| Compound | Symmetry | Case | Method | Remark | Result |
|---|---|---|---|---|---|
| BaSn3O4 | P-62c | - | vdW-DF-C09 | doubtful: it includes the strain energy of another functional's geometry | enthalpy of formation -1.9 eV/atom |
| LaB3O6 | C2/c | Al incorporated on the B sublattice (3-fold site), on 1 of 12 sublattice sites | r2SCAN meta-GGA | doubtful: the cell isn't fully relaxed | substitution energy E_sub -0.9 eV |
| YTa15Se8 | I4mm | - | r2SCAN+D3(BJ) | - | electronic density of states near the Fermi level (within about 0.4 eV) 0.505 states/eV per atom |
| 4H-Ag(11-20) surface | P63/mmc | d_slab = 8.6 Å | SCC-DFTB (tight binding) | - | electronic density of states near the Fermi level (within about 0.2 eV) 0.266 states/eV per atom |
| Ti3MoRuCo | P4mm | neutral Ti-site vacancy (next to 4 Co, 4 Ru and 6 Ti), 24-site supercell | HSE06 hybrid DFT | - | electronic density of states near the Fermi level (within about 0.4 eV) 0.663 states/eV per atom; spin polarization around the Fermi energy -2.40 %; cell spin magnetic moment 1.681 Bohr magnetons; largest atomic spin magnetic moment 1.577 Bohr magnetons |
| Mg3Cu8In | Cm | - | r2SCAN meta-GGA | - | electronic density of states near the Fermi level (within about 0.4 eV) 0.382 states/eV per atom |
| Ca2Ir2RuAu | C2/m | - | r2SCAN meta-GGA | - | V/N 18 Å^3/atom |
| Ta2MoGa | P4/mmm | - | r2SCAN+SOC | - | enthalpy of formation -0.2 eV/atom |
| Mn2Co4AlGe | R-3m | Mo incorporated on the Mn sublattice, on 1 of 8 sublattice sites | DFT (PBEsol) | - | substitution energy E_sub 0.7 eV |
| CaMg3(10-11) surface | P63/mmc | d_slab = 7.9 Å | DFT (PBEsol) | - | work function 3.5 eV |
| Hf3TiSe6Te2 | P2/m | Sb substituting for Se (next to 3 Hf), 1 in 24 | optB88-vdW | doubtful: it includes the strain energy of another functional's geometry | substitution energy E_sub 2.5 eV |
| IrRh2Pt(11-20) surface | R-3m | d_slab = 12.2 Å | DFT (PBEsol) | - | electronic density of states near the Fermi level (within about 0.2 eV) 1.463 states/eV per atom |
| Au5Cu4(001) surface | I4/mmm | d_slab = 7.3 Å | r2SCAN meta-GGA | - | calculated band gap 0.0 eV |
| MoPd4 | I4/m | neutral H interstitial defect, 30-site supercell | BEEF-vdW | - | electronic density of states near the Fermi level (within about 0.4 eV) 0.760 states/eV per atom |
| L12 VIr3 | - | Fe incorporated on the Ir sublattice, with 4.17% iron | vdW-DF3-opt1 | - | electronic density of states near the Fermi level (within about 0.4 eV) 0.698 states/eV per atom |
| Al4In3GaN8 | Cm | - | DFT (PBEsol) | doubtful: it relaxed to a cell whose proportions differ from the given one's by over 8% | mixing enthalpy with respect to P3m1 AlGaN2 and P3m1 AlInN2 8.748 meV per atom |
| FeRh4AuGa2 | P4/mmm | - | optB88-vdW | - | electronic density of states near the Fermi level (within about 0.4 eV) 0.801 states/eV per atom; spin polarization around the Fermi energy 2.14 %; largest atomic spin magnetic moment 3.013 Bohr magnetons |
| Au6Cu5In(001) surface | P2/m | d_slab = 19.9 Å | r2SCAN meta-GGA | - | work function 5.0 eV |
| MnPtCuAl | F-43m | (110) surface, 8.5 Å film | PBEsol+DMFT | - | largest local d moment surviving at long times in the paramagnet 3.868 Bohr magnetons; largest unscreened (instantaneous) d-shell local moment 3.956 Bohr magnetons |
| TiNbGaC | P-6m2 | Si substituting for C, 12.5% Si | HSE06 hybrid DFT | - | electronic density of states near the Fermi level (within about 0.4 eV) 0.261 states/eV per atom |
| CdAs2(100) surface | P41212 | d_slab = 8.4 Å | HSE06 hybrid DFT | - | ionization potential (IP) 4.7 eV |
| VNbO4 | Pbcn | - | WC | - | electronic density of states near the Fermi level (within about 0.4 eV) 0.335 states/eV per atom; spin polarization around the Fermi energy 79.93 %; largest atomic spin magnetic moment 1.629 Bohr magnetons |
| Mg2HgZnTe4 | P3m1 | - | DFT (PBEsol) | - | enthalpy of formation -0.5 eV/atom |
| MgGa2SiAs4 | I-42m | - | r2SCAN meta-GGA | - | cell length a 5.768 Å; lattice parameter c 11.11 Å; density 4.416 g cm⁻³; mean nearest-neighbour distance 2.415 Å; minimum interatomic distance 2.361 Å |
| Ti2PdSi2(100) surface | P4/mbm | d_slab = 9.3 Å | HSE06 hybrid DFT | - | work function 3.7 eV |
| Ta5Ru(010) surface | Cmmm | d_slab = 13.7 Å | vdW-DF2 | - | work function 4.9 eV |
| Fe2PtNi | I4/mmm | Ru incorporated on the Fe sublattice, on 1 of 16 sublattice sites | PET-OMat-S (machine-learned potential) | - | substitution energy E_sub 0.6 eV |
| BiIO4 | Pca21 | Se incorporated on the O sublattice (site 2 of 4), on 1 of 16 sublattice sites | r2SCAN+D3(BJ) | - | substitution energy E_sub 2.9 eV |
| KTlCdSiS4 | I222 | - | SevenNet-l3i5+D3(BJ) (machine-learned potential) | - | V/N 24 Å^3/atom |
| MgSnCoF6(11-20) surface | P312 | d_slab = 10.6 Å | r2SCAN meta-GGA | - | largest atomic spin magnetic moment 2.677 Bohr magnetons |
| CoSn(10-10) surface | P63/mmc | d_slab = 6.7 Å | HSE06 hybrid DFT | - | work function 4.1 eV |
| GeCr2VSe6 | R3 | neutral H interstitial, 40-atom cell, from the pure elements | HSE06 hybrid DFT | doubtful: it includes the strain energy of another functional's geometry | E_form 1.0 eV |